DFT results

Formula & Symmetry & Case & Theory & Quadrupole coupling eQVzz/h of ²⁷Al [MHz] & Net spin on the atom (in its Voronoi cell) [electrons] \\
\hline
wurtzite AlN & P63mc & C on N's site next to S on N's site, charge +1, spin 1/2, about Cs symmetry, nucleus: Al with 4 N at 1.88 to 1.90 Å, 4.76 Å from the atom with the most spin, mean of 2 alike & r2SCAN on HSE06 geometries & 2.46 & 0.004 \\
α-Al₂O₃ & - & zirconium-nitrogen pair (Zr(Al)–N(O)), charge +1, spin 1/2, about C1 symmetry, nucleus: Al with 5 O at 1.86 to 2.00 Å and 1 N at 1.91 Å, 1.91 Å from the atom with the most spin & DD-PBE0 on HSE06 geometries & -5.09 & 0.001 \\